Calculated properties

According to r²SCAN, a molybdenum substitutional on vanadium (site 2 of 3) in V₃Ba₂O₉ (space group P2₁) (1 of 6 replaced) has a net spin moment of the cell of 3 μB and a largest spin moment on one atom of 1.222 μB.
At the MS1 level, a neutral zinc-site vacancy (site 1 of 4) in ZnO (space group R3m) (32-site supercell) (remark: doubtful: the moment doesn't fit the electron count, so bands are partly filled on this k-mesh) shows a net spin moment of the cell of 1.766 μB and a largest spin moment on one atom of 0.408 μB.
At the r²SCAN+D3(BJ) level, a niobium substitutional on titanium in Al₂TiCl₈ (space group C2/c) (1 of 4 replaced) shows a net spin moment of the cell of 9 μB and a largest spin moment on one atom of 2.108 μB.
According to vdW-DF, a bismuth substitutional on vanadium (9-fold site) in V₃SrO₇ (space group Pmmn) (1 of 12 replaced) has a net spin moment of the cell of 10 μB and a largest spin moment on one atom of 0.979 μB.
According to r²SCAN+rVV10, a manganese substitutional on iron in FeCuI₄ (space group C2) (1 of 6 replaced) has a net spin moment of the cell of 0.999 μB and a largest spin moment on one atom of 4.377 μB.
At the rVV10 level, a neutral F vacancy in BSF (space group P21/m) (24-atom cell) shows a net spin moment of the cell of 1 μB and a largest spin moment on one atom of 0.389 μB.
At the GGA-PBEsol level, a mercury substitutional on indium (site 1 of 2) in PbIn₂Br₆ (space group R3) (1 of 8 replaced) shows a net spin moment of the cell of 1 μB and a largest spin moment on one atom of 0.117 μB.
At the LDA level, a niobium substitutional on titanium in TiBaS₄ (space group C2/c) (1 of 8 replaced) shows a net spin moment of the cell of 1 μB and a largest spin moment on one atom of 0.482 μB.
At the r²SCANh level, an indium substitutional on cadmium (site 1 of 3) in Cd₃Mg₃Se₂Te₄ (space group P3m1) (1 of 9 replaced) (remark: doubtful) shows a net spin moment of the cell of 0.500 μB and a largest spin moment on one atom of 0.129 μB.
According to optB88-vdW, a bromine substitutional on oxygen (site 3 of 3) in WBa₂O₃F₄ (space group Cc) (1 of 12 replaced) has a net spin moment of the cell of 1.004 μB and a largest spin moment on one atom of 0.596 μB.
At the r²SCAN level, a lead substitutional on aluminum in chalcopyrite AlAgS₂ (space group I4̄2d) (1 of 8 replaced) shows a net spin moment of the cell of 0.998 μB and a largest spin moment on one atom of 0.129 μB.
According to r²SCAN+D3(BJ)-ATM, a hydrogen substitutional on oxygen in scheelite-type MoSrO₄ (space group I4₁/a) (12.5% H-doped) has a net spin moment of the cell of 1 μB.
According to r²SCAN, neutral interstitial copper in AlSc₂YO₆ (space group R3) (40-site supercell) has a net spin moment of the cell of 1 μB and a largest spin moment on one atom of 0.210 μB.
According to PBEsol+U, a sulfur substitutional on oxygen in MnZrSr₂O₆ (space group Fm3̄m) (1 of 24 replaced) (remark: not the ground state) has a net spin moment of the cell of 12 μB and a largest spin moment on one atom of 3.043 μB.
At the LDA level, a manganese substitutional on silicon (site 2 of 3) in ordered Ge₀.₈₁₂₅Si₀.₁₈₇₅ (space group Cm) (1 of 12 replaced) (remark: doubtful: the moment doesn't fit the electron count, so bands are partly filled on this k-mesh) shows a net spin moment of the cell of 3.152 μB and a largest spin moment on one atom of 3.030 μB.
According to PBEsol+SOC, a neutral V vacancy in Mg3VO4 (space group Pm-3m) (32-atom cell) (remark: doubtful: the moment doesn't fit the electron count, so bands are partly filled on this k-mesh) has a net spin moment of the cell of 1.313 μB, a largest spin moment on one atom of 2.317 μB and a largest orbital moment on one atom, in size of 0.189 μB.